Calculated properties

Compound & Symmetry & experiment & Functional & Remark & Result \\
\hline
SrMg$_2$N$_2$ & P-3m1 & - & DFT-HSE06 & - & E$_f$ -0.71 eV/atom \\
Li3Pt2H3 & I4/mmm & - & DFT-PBEsol & - & theoretical VBM–CBM gap 0.00 eV \\
RaBa3Nb2O9 & P63/m & - & r2SCAN+rVV10 & - & E$_f$ -3.18 eV/atom \\
CuSb2 & Pa-3 & - & DFT-PBEsol & - & magnetic moment 0.00 μB/atom \\
CaY$_2$Se$_4$ & I-42d & - & DFT-r2SCAN & - & magnetic moment 0.00 μB/atom \\
TiIrBe$_2$ & Fm-3m & - & DFT-r2SCAN & - & magnetic moment 0.00 μB/atom \\
UO3 & Pm-3m & formation enthalpy = -290 kcal/mol (δ, 298 K, solution calorimetry) & r2SCAN+rVV10 & - & E$_f$ -3.20 eV/atom \\
antimony sulfochloride & C2/m & - & an independent-particle absorption spectrum (r2SCAN+D4, shifted to HSE06's gap) & by direct transitions alone, 0.50 eV above the indirect gap & absorption onset (α = 1 μm⁻¹) 2.55 eV \\
BaTe & Pm-3m & - & r2SCAN+rVV10 & - & largest principal effective mass of holes 0.33 mₑ; VB1–VB2 splitting at the VBM 2.09 eV; smallest splitting between the lowest and next conduction bands near the conduction band minimum 0.00 eV; closest approach in energy of the top valence band to the next lower band around the VBM 1.90 eV \\
TiWOs & P4mm & - & DFT-r2SCAN & - & magnetic moment 0.00 μB/atom \\
CaCuH$_3$ & Pm-3m & - & DFT-PBEsol & - & logarithmically averaged phonon energy ħω_log 72.4 meV; twice the first moment of the Eliashberg function α²F(ω) 1616 meV² \\
Sr$_2$MgAl$_3$ & P6$_3$/mmc & - & DFT-r2SCAN & - & mean atomic volume 25.1 A^3/atom \\
NaInPb$_6$ & P-6m2 & - & DFT-r2SCAN & - & α²F-weighted log-average phonon energy from r2SCAN 4.7 meV; intrinsic London penetration depth calculated with r²SCAN 60 nm; clean-limit coherence length (r2SCAN) 62 nm; superconducting gap variation over the Fermi surface (r2SCAN) 26 %; electron–phonon coupling constant times mean square phonon energy in r2SCAN 47 meV² \\
Ti$_2$B$_2$N & R-3m & - & DFT-r2SCAN & - & magnetic moment 0.00 μB/atom \\
NaBaTeCl & P4/nmm & - & DFT-HSE06 & - & theoretical direct band gap 3.55 eV \\
rock-salt zirconium nitride & Fm-3m & - & DFT-r2SCAN & - & frequency of the lowest-lying optic mode at the zone centre 488 1/cm; frequency of the highest optical mode at q = 0 neglecting LO–TO splitting 488 1/cm \\
Li3MnCuAs2 & P63mc & - & DFT-r2SCAN & - & mean atomic volume 16.3 A^3/atom \\
YScS$_2$ & R-3m & - & DFT-r2SCAN & - & r2SCAN resistivity of a square wire of width 8 nm at 300 K 43.1 μΩ cm \\
Y$_2$VO$_4$(PO$_4$) & I-4m2 & - & DFT-r2SCAN & - & magnetic moment 0.00 μB/atom \\
CsLuO2 & P63/mmc & - & DFT-r2SCAN & - & ε$_s$ 16.8 \\
In$_3$SbTe$_3$ & R3m & - & r2SCAN+rVV10 & - & E$_f$ -0.36 eV/atom \\
La(OH)Se & P2$_1$/m & - & DFT-HSE06 & - & theoretical VBM–CBM gap 3.29 eV \\
LiTaCoH$_5$ & Imm2 & - & DFT-r2SCAN & - & max. atomic moment 1.00 μB; saturation magnetisation μ_0M_s 0.40 T; abs(P(E$_F$)) 72 %; ferromagnetic stabilization energy relative to the lowest competing magnetic order 26 meV per magnetic atom \\
Cd2P2Se6 & R-3 & - & a calculation of effective masses (r2SCAN on HSE06+D3's structure, without spin-orbit coupling) & - & magnitude of the exchange splitting of the valence band edge 0.00 eV \\
indium(I) iodide & Cmcm & density = 5.31 g/cm³ (orthorhombic, 298 K) & r2SCANh & - & theoretical direct band gap 2.06 eV; density 5.25 g/cc \\
cubic scandium fluoride & - & density = 2.5 g/cm³ & DFT-r2SCAN & - & density 2.57 g/cc; energy relative to competing phases -4213 meV atom⁻¹ \\
M'-fergusonite erbium tantalate & - & - & DFT-r2SCAN & - & density 9.50 g/cc; energy relative to competing phases -65 meV atom⁻¹ \\
MoAlSi & P4/nmm & - & DFT-r2SCAN & - & max. atomic moment 0.31 μB; saturation magnetisation μ_0M_s 0.13 T; abs(P(E$_F$)) 10 %; ferromagnetic stabilization energy relative to the lowest competing magnetic order 3 meV per magnetic atom \\
MgGe2As2S2 & P-3m1 & - & HSE06 with spin-orbit coupling where it matters & - & electron band mass 0.31 mₑ \\
Tl2InTaTe4 & I-42m & - & derived from perturbation theory for the dielectric response (r2SCAN) & - & largest principal refractive index 3.35; average Tl BEC 2.30 e \\
K$_4$Au$_7$Ge$_2$ & R-3m & - & DFT-r2SCAN & - & magnetic moment 0.00 μB/atom \\
Pb$_3$Te$_2$I$_2$ & R-3m & - & DFT-r2SCAN & - & electronic contribution to the dielectric constant 11.15 \\